Calculated properties

A free-standing 0.77 nm diameter [100] nanowire of NiSi in Pnma (20 atoms per repeat, as Ni10Si10, 300 K, current along the wire) was studied in RPBE on rescaled r2SCAN geometries (remark: not checked against measurements; partly reconstructed from the ideal cut), where its ballistic conductance (Fermi level shifted by -0.2 eV) equals 2.76 G₀, its ballistic conductance (Fermi level shifted by -0.1 eV) equals 1.75 G₀, its ballistic conductance (Fermi level shifted by +0.1 eV) equals 2.97 G₀ and its ballistic conductance (Fermi level shifted by +0.2 eV) equals 2.77 G₀.
Within LAK on r2SCAN geometries, an In atom (bonded to 5 O; 3.87 Å from the defect) at an O vacancy (charge 0; the missing O was bonded to 1 Ga and 3 Zn; nearest metals Zn at 1.5 Å, Ga at 1.5 Å, Zn at 2.0 Å, Zn at 2.3 Å and Zn at 3.4 Å) in amorphous 1:3:6 indium-gallium-zinc oxide (remark: such values missed their lab check, which had only other elements; a learned potential made the glass) is found to have a quadrupole coupling C_Q of ¹¹⁵In of 170 MHz.
Within rev-vdW-DF2, a single molybdenum atom substituted into the titanium lattice 2.2 Å beneath the (0001) face (remark: this method missed its lab check on pure metals; magnetic, but relaxed without spin; reference state: run without spin, though it may be magnetic) is found to have a segregation energy (from the like site 4.5 Å deep, negative if this site is favored) of -0.05 eV.
Within PBEsol at r2SCAN's lattice, a C atom occupying an O lattice site (C_O) in low quartz (SiO2) (charge +2, C1 symmetry, local vibrational mode: the only one found about its light atoms, mainly a stretch of O-C) (remark: its lab check passed, but had no case like this; further local modes may be missing) is found to have a harmonic wavenumber of 1478 cm-1.
The etch step *NbOF + *F → NbOF2(g) (the Nb is an adatom, and takes F from the terrace) on Nb(110) with a terrace F density of 0.8 per nm² (1.23 nm² cell) was studied in RPBE//r2SCAN+rVV10 (remark: not checked against measurements; a higher saddle may lie on the way), where its activation barrier equals 0.62 eV and its reverse barrier (from the adsorbed products) equals 0.10 eV.
the loss of OH from SnF2(OH) to give SnF2 in the gas phase was studied in B2GP-PLYP-D3(BJ)//ωB97X-D3(BJ) (remark: not checked against measurements), where its bond dissociation energy at 0 K equals 1.51 eV.
P hopping between interstitial positions in 4H-SiC (path: the lowest for long-range travel within one plane, charge +3) was studied in HSE (remark: a rival form or path lies close; not checked against measurements), where its lowest principal value of the saddle's elastic dipole less the ground state's orientation average (positive if it expands the crystal) equals -19.4 eV, its middle principal value of the saddle's elastic dipole less the ground state's orientation average (positive if it expands the crystal) equals -18.3 eV and its highest principal value of the saddle's elastic dipole less the ground state's orientation average (positive if it expands the crystal) equals -11.3 eV.
Within B2GP-PLYP-D3(BJ)//ωB97X-D3(BJ), the gas-phase dissociative electron attachment e⁻ + In(CH2SiMe3)Cl2 → In(CH2SiMe3)Cl⁻ + Cl (remark: not checked against measurements) is found to have a thermochemical threshold energy at 0 K of 1.59 eV.
Within HSE06 on r2SCAN geometries, an O atom (bonded to 1 In, 1 Ga and 1 Zn at 1.83 to 2.08 Å) in amorphous InGaZnO4 (cooled at 270 K/ps) (defect-free, quenched sample 1) (remark: such values missed their lab check; a learned potential made the glass) is found to have a quadrupole coupling C_Q of ¹⁷O of 5.05 MHz.
Within TASK on r2SCAN+rVV10 geometries, a shorted capacitor of tetragonal (P4mm) PbTiO3 (001) between Pt(001) electrodes (17 cation planes thick, ending in PbO, fcc Pt strained to fit the film, abrupt single-domain model, with Ca in place of all the outermost cations at its top interface, polarized toward the top interface) (remark: not checked against measurements; carriers spilled into the film in r2SCAN+rVV10, so barriers and fields reflect a pinned band edge, not the interface) is found to have a shift of the top interface's electron barrier from the stoichiometric interface's of -1.46 eV.
Within r²SCAN, an ordered alloy with Si on 1 of 8 As sites in GaAs in #216 (neutral Ga8As7Si cell of symmetry F-43m, in tension along [111], other stresses relaxed) is found to have a true tensile stress (at 15% tensile strain) of 13.5 GPa, a true tensile stress (at 16.6% tensile strain) of 13.6 GPa, a true tensile stress (at 17.5% tensile strain) of 13.6 GPa, a true tensile stress (at 18.8% tensile strain) of 13.2 GPa and a true tensile stress (at 20% tensile strain) of 12.6 GPa.
Within r²SCAN, interstitial Cl in ZrSi2 in Cmcm (remark: not checked against measurements; a host atom left its site as it relaxed) is found to have a formation energy relative to that of Cl's most stable site (extreme Zr-rich limit, where a native defect costs no energy) of 3.50 eV, a formation energy relative to that of Cl's most stable site (extreme Si-rich limit, where a native defect costs no energy) of 1.94 eV and a formation energy relative to that of Cl's most stable site (chemical potentials midway between their two extremes) of 2.72 eV.